Computed values

[transition-state theory on HSE06-D3(BJ)//r2SCAN+rVV10] Si(100)-(2×1):I with one I on each dimer atom, etch step (*Si)2(*SiI)SiI + HI(g) → (*Si)2SiI2 + *SiHI (HI breaking the Si-Si dimer bond), simulation cell with a 1.18 nm² cross-section parallel to the surface (remark: r2SCAN+rVV10 missed its lab check on barriers; a lower path may exist; includes the strain of a crowded layer): log10 r (r in s⁻¹ per free site) from the gas phase at 1 Torr, 25 °C = -33.0, log10 r (r in s⁻¹ per free site) from the gas phase at 1 Torr, 250 °C = -18.1, log10 r (r in s⁻¹ per free site) from the gas phase at 1 Torr, 600 °C = -10.1, log10 k_ads→TS (s⁻¹) at 25 °C, adsorbed state as reactant = -27.9, log10 k_ads→TS (s⁻¹) at 250 °C, adsorbed state as reactant = -11.2, log10 k_ads→TS (s⁻¹) at 600 °C, adsorbed state as reactant = -2.3
[transition-state theory on HSE06-D3(BJ)//r2SCAN+rVV10 with a ωB97M-V cluster correction] single-silanol-terminated (101) surface of α-cristobalite SiO2 with a hydroxyl density of 4.9 nm⁻², etch step (*O)Si(OH)3 + H3PO4(g) → *OH + Si(OH)3(OPO(OH)2)(g) (H3PO4 breaking the last Si-O back bond; once the site has reacted with 2 H2O), computational cell spanning 1.63 nm² in the surface plane (remark: r2SCAN+rVV10 missed its lab check on barriers): log₁₀ of the barrier-crossing rate (s⁻¹ per free site) from the gas phase at 250 °C and 1 Torr = -6.9, log₁₀ of the barrier-crossing rate (s⁻¹ per free site) from the gas phase at 600 °C and 1 Torr = -4.5, log10 of the elementary-step rate constant in s⁻¹ from the adsorbed state at T = 25 °C = -20.2, log10 of the elementary-step rate constant in s⁻¹ from the adsorbed state at T = 250 °C = -6.3, log10 of the elementary-step rate constant in s⁻¹ from the adsorbed state at T = 600 °C = 1.0
[transition-state theory on HSE06-D3(BJ)//r2SCAN+rVV10] Si0.5Ge0.5(100)-(2×1), with one Cl on each dimer atom, etch step Cl2(g) → Cl (near the surface, with no covalent bond to it) + Cl (on a further Si), with none of the surface's bonds parted (the first reaction of Cl2 near the Si-Si back bond of (*Si)SiCl3; once the site has reacted with 2 Cl2), simulation cell with a 1.22 nm² cross-section parallel to the surface (remark: r2SCAN+rVV10 missed its lab check on barriers; a higher saddle may lie on the way; a lower path may exist; another bond may react more easily; includes the strain of a crowded layer; one random arrangement of the alloy): log10 r (r in s⁻¹ per free site) from the gas phase at 1 Torr, 25 °C = -17.6, log10 r (r in s⁻¹ per free site) from the gas phase at 1 Torr, 250 °C = -9.1, log10 r (r in s⁻¹ per free site) from the gas phase at 1 Torr, 600 °C = -4.4, log10 k_ads→TS (s⁻¹) at 25 °C, adsorbed state as reactant = -11.6, log10 k_ads→TS (s⁻¹) at 250 °C, adsorbed state as reactant = -1.7